Computed values

formula; symmetry; method; result
orthorhombic potassium peroxide; #71; DFT-r2SCAN; "n-type DOS effective mass 1.3 m0; Nc at 300 K 3.6e+19 cm⁻³; energy of the next conduction band above the lowest one 2.05 eV; mh* 5.4 m0; hole density-of-states effective mass 6.9 m0; Nv at 300 K 4.5e+20 cm⁻³"
monoclinic PbCrSeO₆; #5; DFT-r2SCAN; "n-type DOS effective mass 8.2 m0; Nc at 300 K 5.9e+20 cm⁻³; E(next same-spin CB) − E(lowest CB) 1.04 eV; mh* 4.8 m0; hole density-of-states effective mass 6.1 m0; Nv at 300 K 3.8e+20 cm⁻³"
Ra3V2S8; R-3m; r2SCAN+rVV10; "n-type DOS effective mass 4.9 m0; Nc at 300 K 2.7e+20 cm⁻³; energy of the next conduction band above the lowest one 0.17 eV; mh* 1.1 m0; hole density-of-states effective mass 3.1 m0; Nv at 300 K 1.4e+20 cm⁻³"
triclinic C₁₆H₁₈CuO₁₀; #2; r2SCAN+rVV10; "n-type DOS effective mass 10 m0; Nc at 300 K 8.1e+20 cm⁻³; E(next same-spin CB) − E(lowest CB) 0.32 eV; spin splitting between the conduction band edges 0.35 eV; mh* 25 m0; hole density-of-states effective mass 11 m0"
Fr2AgBiF6; Fm-3m; DFT-r2SCAN; "n-type DOS effective mass 2.2 m0; Nc at 300 K 8.5e+19 cm⁻³; energy of the next conduction band above the lowest one 1.24 eV; mh* 0.95 m0; hole density-of-states effective mass 2.3 m0; Nv at 300 K 8.8e+19 cm⁻³"
orthorhombic Ba₃P₃O₁₀Br; #19; DFT-r2SCAN; "n-type DOS effective mass 0.49 m0; Nc at 300 K 8.7e+18 cm⁻³; energy of the next conduction band above the lowest one 0.41 eV; mh* 19 m0; hole density-of-states effective mass 13 m0; Nv at 300 K 1.2e+21 cm⁻³"
cubic LaScF₆; #225; DFT-r2SCAN; "n-type DOS effective mass 43 m0; Nc at 300 K 7.2e+21 cm⁻³; energy of the next conduction band above the lowest one 0.00 eV; mh* 6.7 m0; hole density-of-states effective mass 24 m0; Nv at 300 K 3e+21 cm⁻³"
cubic Cs₂UI₆; #225; r2SCAN+U; "n-type DOS effective mass 18 m0; Nc at 300 K 2e+21 cm⁻³; E(next same-spin CB) − E(lowest CB) 0.27 eV; mh* 5.7 m0; hole density-of-states effective mass 7.7 m0; Nv at 300 K 5.3e+20 cm⁻³"
triclinic C₃₄H₂₈N₆O₂; #2; r2SCAN+rVV10; "n-type DOS effective mass 5.5 m0; Nc at 300 K 3.2e+20 cm⁻³; energy of the next conduction band above the lowest one 0.04 eV; mh* 4.0 m0; hole density-of-states effective mass 5.5 m0; Nv at 300 K 3.2e+20 cm⁻³"
monoclinic CuZn₃O(PO₄)₂; #12; DFT-r2SCAN; "n-type DOS effective mass 16 m0; Nc at 300 K 1.7e+21 cm⁻³; E(next same-spin CB) − E(lowest CB) 0.00 eV; mh* 4.7 m0; hole density-of-states effective mass 4.7 m0; Nv at 300 K 2.5e+20 cm⁻³"
Ra2GdTaO6; Fm-3m; DFT-r2SCAN; "n-type DOS effective mass 2.9 m0; Nc at 300 K 1.2e+20 cm⁻³; E(next same-spin CB) − E(lowest CB) 0.00 eV; spin splitting between the conduction band edges 0.21 eV; mh* 1.4 m0; hole density-of-states effective mass 3.2 m0"
orthorhombic MgCdSnO₄; #74; DFT-r2SCAN; "n-type DOS effective mass 0.26 m0; Nc at 300 K 3.4e+18 cm⁻³; energy of the next conduction band above the lowest one 3.51 eV; mh* 2.0 m0; hole density-of-states effective mass 4.6 m0; Nv at 300 K 2.4e+20 cm⁻³"
HgCdIn2I4; C2/m; r2SCAN+rVV10; "n-type DOS effective mass 1.1 m0; Nc at 300 K 3e+19 cm⁻³; energy of the next conduction band above the lowest one 0.71 eV; mh* 0.50 m0; hole density-of-states effective mass 0.62 m0; Nv at 300 K 1.2e+19 cm⁻³"
NaZnMoF6; P-31c; r2SCAN+U; "n-type DOS effective mass 0.63 m0; Nc at 300 K 1.3e+19 cm⁻³; E(next same-spin CB) − E(lowest CB) 0.75 eV; hole density-of-states effective mass 23 m0; Nv at 300 K 2.8e+21 cm⁻³; valence-band separation Ev1 − Ev2 within the VBM spin channel 0.00 eV"
C18H36Cl4N8O6Pt; P-1; r2SCAN+rVV10; "n-type DOS effective mass 14 m0; Nc at 300 K 1.3e+21 cm⁻³; energy of the next conduction band above the lowest one 0.76 eV; mh* 11 m0; hole density-of-states effective mass 8.1 m0; Nv at 300 K 5.7e+20 cm⁻³"
triclinic C₂₂H₂₄N₂O₁₈; #2; r2SCAN+rVV10; "n-type DOS effective mass 6.6 m0; Nc at 300 K 4.2e+20 cm⁻³; energy of the next conduction band above the lowest one 0.19 eV; mh* 48 m0; hole density-of-states effective mass 18 m0; Nv at 300 K 1.9e+21 cm⁻³"
monoclinic cuprous chromite; #12; r2SCAN+U; "n-type DOS effective mass 1.6 m0; Nc at 300 K 5.2e+19 cm⁻³; E(next same-spin CB) − E(lowest CB) 0.55 eV; mh* 3.3 m0; hole density-of-states effective mass 9.5 m0; Nv at 300 K 7.4e+20 cm⁻³"
trigonal MgBe₂P₂; #164; DFT-r2SCAN; "n-type DOS effective mass 0.53 m0; Nc at 300 K 9.7e+18 cm⁻³; energy of the next conduction band above the lowest one 4.53 eV; mh* 0.64 m0; hole density-of-states effective mass 1.1 m0; Nv at 300 K 3e+19 cm⁻³"
monoclinic K₂Ca₃Si₃O₁₀; #15; DFT-r2SCAN; "n-type DOS effective mass 0.46 m0; Nc at 300 K 7.9e+18 cm⁻³; energy of the next conduction band above the lowest one 1.02 eV; mh* 6.5 m0; hole density-of-states effective mass 8.2 m0; Nv at 300 K 5.9e+20 cm⁻³"
triclinic C₁₄H₁₁N₅; #2; r2SCAN+rVV10; "n-type DOS effective mass 8.0 m0; Nc at 300 K 5.7e+20 cm⁻³; energy of the next conduction band above the lowest one 0.09 eV; mh* 5.0 m0; hole density-of-states effective mass 5.5 m0; Nv at 300 K 3.3e+20 cm⁻³"
LaCuSe2; P21/c; DFT-r2SCAN; "n-type DOS effective mass 0.53 m0; Nc at 300 K 9.8e+18 cm⁻³; energy of the next conduction band above the lowest one 0.71 eV; mh* 0.49 m0; hole density-of-states effective mass 0.67 m0; Nv at 300 K 1.4e+19 cm⁻³"
monoclinic KCuVCl₅; #15; r2SCAN+U; "n-type DOS effective mass 3.4 m0; Nc at 300 K 1.5e+20 cm⁻³; E(next same-spin CB) − E(lowest CB) 0.00 eV; spin splitting between the conduction band edges 1.73 eV; mh* 2.3 m0; hole density-of-states effective mass 1.2 m0"
rhombohedral PbBi₆PtI₁₂; #148; r2SCAN+rVV10; "n-type DOS effective mass 2.9 m0; Nc at 300 K 1.2e+20 cm⁻³; energy of the next conduction band above the lowest one 0.00 eV; mh* 0.59 m0; hole density-of-states effective mass 0.65 m0; Nv at 300 K 1.3e+19 cm⁻³"
rhombohedral VSiF₆; #148; r2SCAN+U; "n-type DOS effective mass 5.1 m0; Nc at 300 K 2.9e+20 cm⁻³; E(next same-spin CB) − E(lowest CB) 0.25 eV; spin splitting between the conduction band edges 0.60 eV; hole density-of-states effective mass 40 m0; Nv at 300 K 6.4e+21 cm⁻³"
monoclinic Na₂Ge₃P₃; #12; DFT-r2SCAN; "n-type DOS effective mass 1.2 m0; Nc at 300 K 3.5e+19 cm⁻³; energy of the next conduction band above the lowest one 0.22 eV; mh* 0.65 m0; hole density-of-states effective mass 2.0 m0; Nv at 300 K 6.9e+19 cm⁻³"
monoclinic Ca₃Pm₂UAs₆; #12; r2SCAN+rVV10; "n-type DOS effective mass 11 m0; Nc at 300 K 9e+20 cm⁻³; energy of the next conduction band above the lowest one 0.14 eV; mh* 0.96 m0; hole density-of-states effective mass 2.1 m0; Nv at 300 K 7.7e+19 cm⁻³"
cubic Ra₃AsBr₃; #221; r2SCAN+rVV10; "n-type DOS effective mass 1.2 m0; Nc at 300 K 3.4e+19 cm⁻³; energy of the next conduction band above the lowest one 0.00 eV; mh* 0.45 m0; hole density-of-states effective mass 1.2 m0; Nv at 300 K 3.2e+19 cm⁻³"
monoclinic KCeSiS₄; #4; r2SCAN+rVV10; "n-type DOS effective mass 14 m0; Nc at 300 K 1.3e+21 cm⁻³; E(next same-spin CB) − E(lowest CB) 0.00 eV; spin splitting between the conduction band edges 0.71 eV; hole density-of-states effective mass 16 m0; Nv at 300 K 1.6e+21 cm⁻³"
tetragonal Cu₁₀Co₄MnSn₅S₂₀; #82; DFT-r2SCAN; "n-type DOS effective mass 1.1 m0; Nc at 300 K 2.8e+19 cm⁻³; E(next same-spin CB) − E(lowest CB) 0.01 eV; mh* 2.2 m0; hole density-of-states effective mass 3.1 m0; Nv at 300 K 1.4e+20 cm⁻³"
double perovskite Cs₂NaBiBr₆; -; r2SCAN+rVV10; "n-type DOS effective mass 1.2 m0; Nc at 300 K 3.4e+19 cm⁻³; energy of the next conduction band above the lowest one 0.91 eV; mh* 2.4 m0; hole density-of-states effective mass 7.5 m0; Nv at 300 K 5.2e+20 cm⁻³"
triclinic C₂₂H₁₆Cl₂CuN₈O₈; #2; r2SCAN+rVV10; "n-type DOS effective mass 16 m0; Nc at 300 K 1.6e+21 cm⁻³; E(next same-spin CB) − E(lowest CB) 0.68 eV; spin splitting between the conduction band edges 0.64 eV; hole density-of-states effective mass 15 m0; Nv at 300 K 1.5e+21 cm⁻³"
rhombohedral Mg₂InNbO₆; #146; DFT-r2SCAN; "n-type DOS effective mass 3.0 m0; Nc at 300 K 1.3e+20 cm⁻³; energy of the next conduction band above the lowest one 0.57 eV; mh* 2.5 m0; hole density-of-states effective mass 4.9 m0; Nv at 300 K 2.7e+20 cm⁻³"